DFT results

When a surface Ru atom (bonded to H and 9 Ru; level with the adsorbate-free surface's top heavy atom; one of 6 alike) beside the adsorbed product of the step SiH3* → SiH2* + H* (earlier: SiH4 dissociates at its bond to H) on bare Ru(0001) slab (coverage 0.99 × 10¹⁴ cm⁻²) is calculated with PBEsol ΔSCF on r2SCAN+rVV10 geometries (remark: its lab check passed, but had no case like this; the product may have lower forms), the binding energy of the Ru 3d5/2 photoemission line (zero at the Fermi level, calibrated using one measured line) is 279.71 eV and the ruthenium 3d5/2 core-electron binding energy shift (ΔCEBE) from the same level in the substrate is -0.28 eV.